Calculated properties

HSE06 run on m-HfO2, Y-H pair (Y_Hf–H_i) finished: association energy ((Y_Hf-H_i)^{+} formed from Y_Hf^{0} + H_i^{+}, isolated defects minus complex) = 0.20 eV, association energy ((Y_Hf-H_i)^{0} formed from Y_Hf^{-} + H_i^{+}, isolated defects minus complex) = 0.40 eV, association energy ((Y_Hf-H_i)^{2-} formed from Y_Hf^{-} + H_i^{-}, isolated defects minus complex) = -0.08 eV
r2SCAN run on ordered Hf0.5Zr0.5O2 (Pc), Sr-W pair (Sr_Hf–W_Hf), alloy in an ordered configuration (remark: the host may rearrange around Sr_Hf–W_Hf(+2)) finished: association energy ((Sr_Hf-W_Hf)^{2+} formed from Sr_Hf^{0} + W_Hf^{2+}, isolated defects minus complex) = 0.44 eV